## the reaction cyclo[C(CCH3)CHCH(O)CHCH]* + O* → cyclo[C(CCH2)CHCH(O)CHCH]* + OH* on Ru(10-11)
RPBE//rev-vdW-DF2 results
remark: not checked against measurements
reaction energy (each species adsorbed separately): 0.47 eV

## decomposition of surface-bound AlH2Br to surface-bound AlHBr and hydrogen adatom on Mo(110)
rev-vdW-DF2 results
remark: this method puts whole depositions too far uphill; a bond is so stretched that an adsorbate may be little more than its pieces
reaction energy (each species adsorbed separately): -0.24 eV